Simulation summary

Substitutional Al on the Ti site in TiSiC2 in P3m1, no. 156 (on 1 of 9 sublattice sites) was studied in RPBE (remark: doubtful: it includes the strain energy of another functional's geometry), where its substitution energy equals 1.29 eV.
Cu substituting for Ni in CoNiSi4 in P4/mmm (1 in 4) was studied in PBEsol, where its substitution energy equals 1.67 eV.
P substituting for O (next to 1 Hf and 2 Ti) in Hf3Ti3N4O6 in Amm2 (1 in 18) was studied in r2SCAN+D3(BJ) (remark: doubtful: it includes the strain energy of another functional's geometry), where its substitution energy equals 6.53 eV.
Within PBE, substitutional Sc on the Zr site in NbZrHfN3 in C2, no. 5 (on 1 of 5 sublattice sites) is found to have a substitution energy of -0.65 eV.
Within optB86b-vdW, substitutional Si on the Sb site (site 5 of 5) in BiSb5Se3Te6 in P1, no. 1 (on 1 of 10 sublattice sites) (remark: doubtful: it includes the strain energy of another functional's geometry) is found to have a substitution energy of 0.91 eV.
Within PET-OMat-S (machine-learned potential), substitutional Ga on the In site in InPdLi2 in F-43m, no. 216 (on 1 of 8 sublattice sites) is found to have a substitution energy of -0.16 eV.
Substitutional Zn on the In site (site 3 of 4) in ordered InSe0.75S0.25 in P3m1, no. 156 (on 1 of 16 sublattice sites) was studied in PBEsol+D3(BJ) (remark: doubtful: it includes the strain energy of another functional's geometry), where its substitution energy equals 0.73 eV.
Substitutional Fe on the Al site in GaAlIn2P2As2 in Fmm2, no. 42 (on 1 of 4 sublattice sites) was studied in r2SCAN, where its substitution energy equals 1.93 eV.
Within PET-OMat-S (machine-learned potential), substitutional Si on the Al site in chalcopyrite Ga0.5Al0.5P (on 1 of 8 sublattice sites) is found to have a substitution energy of 1.12 eV.
Within PBEsol, substitutional vanadium on the Re site in cubic rhenium trioxide (on 1 of 8 sublattice sites) (remark: doubtful) is found to have a substitution energy of -1.59 eV.
Within PET-OMat-S (machine-learned potential), substitutional Al on the Si site (site 2 of 4) in MoSi2C3 in P3m1, no. 156 (on 1 of 16 sublattice sites) is found to have a substitution energy of 0.61 eV.
Substitutional W on the Nb site (3-fold site) in NbTa2N3 in P3, no. 143 (on 1 of 6 sublattice sites) was studied in r2SCAN (remark: doubtful: it includes the strain energy of another functional's geometry), where its substitution energy equals 1.93 eV.
Within PBE, substitutional As on the P site (3-fold site) in NiMoP in P-62m, no. 189 (on 1 of 9 sublattice sites) is found to have a substitution energy of 1.22 eV.
Mg substituting for Bi (site 2 of 3) in a sheet of Bi3SbTe6 (1 in 6) was studied in PBEsol, where its substitution energy equals -0.48 eV.
Within PBE+D3(BJ), substitutional Br on the Se site (site 1 of 3) in ordered MgTe0.25Se0.75 in R3m, no. 160 (1 in every 12, with -3% equibiaxial strain parallel to (0001) in the ordered crystal's frame) (remark: doubtful: it includes the strain energy of another functional's geometry) is found to have a substitution energy of 1.54 eV.
Within PBE, substitutional Hf on the Ti site in WTiSi4 in F222, no. 22 (on 1 of 6 sublattice sites) (remark: doubtful: it includes the strain energy of another functional's geometry) is found to have a substitution energy of 0.46 eV.
Within r2SCAN, substitutional Co on the Fe site in FeCrO3 in R-3, no. 148 (on 1 of 8 sublattice sites) is found to have a substitution energy of 1.34 eV.
Within LDA, substitutional Cd on the Al site (next to 9 Al and 3 Cu) in Al3Cu in P-3m1, no. 164 (on 1 of 27 sublattice sites) (remark: doubtful: it includes the strain energy of another functional's geometry) is found to have a substitution energy of 0.60 eV.
Within PBEsol, substitutional Cl on the S site (next to 2 Ga and 1 In) in ordered In0.5Ga0.5S in Pmn21, no. 31 (on 1 of 16 sublattice sites) is found to have a substitution energy of 0.41 eV.
Within PW91, substitutional Cl on the O site (next to 2 Nb and 1 Ru) in NbRuO4 in Cmmm, no. 65 (on 1 of 16 sublattice sites) (remark: doubtful: it includes the strain energy of another functional's geometry) is found to have a substitution energy of 2.17 eV.
Within r2SCAN, substitutional Ba on the Sr site in rock-salt strontium telluride (on 1 of 16 sublattice sites) is found to have a substitution energy of -0.05 eV.
Within PBE, substitutional Cd on the Al site in ZnAl3 in Pm-3m, no. 221 (on 1 of 24 sublattice sites) is found to have a substitution energy of 0.47 eV.
Within MACE-MPA-0 (machine-learned potential), substitutional Mn on the vanadium site in cubic trivanadium silicide (on 1 of 24 sublattice sites) is found to have a substitution energy of -0.02 eV.
Within PBEsol, substitutional Ti on the Hf site in ordered Hf0.25Zr0.75C in Cmmm, no. 65 (-2.4% (110) epitaxial strain, dopant fraction 1/4) is found to have a substitution energy of 0.48 eV.